Simulation summary

Q: What does r2SCAN+rVV10 give for ordered Sc<sub>0.5</sub>Al<sub>0.5</sub>N (P2/m, no. 10) (remark: doubtful: it includes the strain energy of another functional's geometry)?
A: The ΔH<sub>f</sub> is -1.8 eV per atom.

Q: What does r2SCAN meta-GGA give for LaNi<sub>3</sub>Cu<sub>2</sub> (P6/mmm, no. 191) (+2.4% (0001) biaxial strain)?
A: The calculated band gap is 0.0 eV.
In the lab, unstrained LaNi3Cu2 (Haucke compound, P6/mmm) shows a band gap of 0 eV (a metal, no gap).

Task: estimate the r2SCAN meta-GGA result for YAlF<sub>6</sub> (Fm-3m, no. 225) (+3% (001) biaxial strain).
Answer: crystal density 2.880 g/cm³, ⟨d<sub>NN</sub>⟩ 1.869 angstrom, d<sub>min</sub>(Al–first shell) 1.793 angstrom, largest Al–ligand distance in the first coordination shell 1.854 angstrom and ε<sub>⊥</sub> (normal to the (001) plane) -0.525 %

Task: estimate the DFT-LDA result for Sr<sub>9</sub>P<sub>5</sub>N (Cm, no. 8) (remark: doubtful: it includes the strain energy of another functional's geometry).
Answer: ΔH<sub>f</sub> -1.0 eV per atom